1. α-Ga₂O₃ [R3̄c, No. 167], point defect Niᵢ: DD-RSH-CAM (remark: this charge state isn't settled) closest nickel–oxygen distance, charge state +4 1.83 Å, closest nickel–oxygen distance, charge state +3 1.85 Å, closest nickel–oxygen distance, charge state +2 2.01 Å
2. bromellite (BeO), point defect Ni_Be: DFT-r2SCAN closest nickel–oxygen distance, charge state -1 1.93 Å, off-center displacement of Ni (charge state -1) 0.03 Å, closest nickel–oxygen distance, charge state -2 1.85 Å, off-center displacement of Ni (charge state -2) 0.42 Å
3. alpha-TeO₂ [P4₁2₁2, No. 92], point defect Ni_Te: DFT-r2SCAN (remark: this charge state isn't settled) closest nickel–oxygen distance, charge state -3 1.93 Å, off-center displacement of Ni (charge state -3) 0.75 Å
4. ferroelectric LiNbO₃, point defect Niᵢ: DFT-r2SCAN closest nickel–oxygen distance, charge state +4 1.86 Å, closest nickel–oxygen distance, charge state +2 2.02 Å, closest nickel–oxygen distance, charge state +1 2.00 Å, closest nickel–oxygen distance, charge state 0 1.81 Å
5. cubic SrTiO₃, point defect Ni_Ti: DD-RSH-CAM (remark: this charge state isn't settled) closest nickel–oxygen distance, charge state 0 2.01 Å, off-center displacement of Ni (charge state 0) 0.07 Å, closest nickel–oxygen distance, charge state -1 1.98 Å, off-center displacement of Ni (charge state -1) 0.00 Å, closest nickel–oxygen distance, charge state -2 2.05 Å, off-center displacement of Ni (charge state -2) 0.00 Å
6. cubic In₂O₃, point defect Niᵢ: DFT-HSE06 (remark: this charge state isn't settled) closest nickel–oxygen distance, charge state +3 1.89 Å, closest nickel–oxygen distance, charge state +2 2.08 Å
7. tetragonal BaTiO₃ [P4mm, No. 99], point defect Ni_Ba: DD-RSH-CAM (remark: the perfect host is probably unstable at 0 K) closest nickel–oxygen distance, charge state +1 1.83 Å, off-center displacement of Ni (charge state +1) 1.46 Å, closest nickel–oxygen distance, charge state 0 1.97 Å, off-center displacement of Ni (charge state 0) 1.24 Å, closest nickel–oxygen distance, charge state -2 1.96 Å, off-center displacement of Ni (charge state -2) 1.24 Å
8. Cu2O [Pn-3m], interstitial Ni: DFT-HSE06 closest nickel–oxygen distance, charge state +1 1.88 Å, closest nickel–oxygen distance, charge state 0 1.83 Å
9. α-Al₂O₃, point defect Niᵢ: DFT-HSE06 closest nickel–oxygen distance, charge state +3 1.83 Å, closest nickel–oxygen distance, charge state +2 1.96 Å, closest nickel–oxygen distance, charge state +1 2.00 Å, closest nickel–oxygen distance, charge state 0 1.83 Å, closest nickel–oxygen distance, charge state -2 1.95 Å
10. sinoite (Si₂ON₂), point defect Niᵢ: DFT-r2SCAN closest nickel–oxygen distance, charge state +2 2.13 Å, closest nickel–nitrogen distance, charge state +1 2.07 Å, closest nickel–nitrogen distance, charge state 0 1.92 Å, closest nickel–nitrogen distance, charge state -1 1.97 Å, closest nickel–nitrogen distance, charge state -2 1.99 Å
11. ferroelectric orthorhombic ZrO₂, point defect Ni_Zr: DFT-HSE06 closest nickel–oxygen distance, charge state -3 1.91 Å, off-center displacement of Ni (charge state -3) 1.03 Å, closest nickel–oxygen distance, charge state -4 1.85 Å, off-center displacement of Ni (charge state -4) 1.30 Å
12. tetragonal HfO₂, point defect Niᵢ: DFT-r2SCAN closest nickel–oxygen distance, charge state +3 1.83 Å, closest nickel–oxygen distance, charge state +2 1.99 Å, closest nickel–oxygen distance, charge state -2 2.00 Å